hexagonal ThMn3Au2 in #191 | r2SCAN meta-GGA | net spin moment: 0.0 μB/atom